Simulation summary

compound; system; method; remark; slab kinetic energy at 1.3 fs [eV]; slab kinetic energy at 11.6 fs [eV]; slab kinetic energy at 22.4 fs [eV]; slab kinetic energy at 33.6 fs [eV]; slab kinetic energy at 38.6 fs [eV]; slab kinetic energy at 47.7 fs [eV]
initially adsorbate-free p(2×2) asymmetric-dimer Si(100) slab with F added at an areal density of 13.5 nm⁻²; one impact of a neutral 25 eV Xe atom, normal impact, in-plane distance from the aim point 0.72 Å for F (height 1.0 Å) and 1.81 Å for Si (depth 0.2 Å), sample at 0 K, depths referenced to the topmost host atom, negative outward; r2SCAN molecular dynamics; "the total energy wasn't well conserved; one trajectory, not a mean"; 0.00; 0.00; 0.05; 1.29; 3.12; 7.73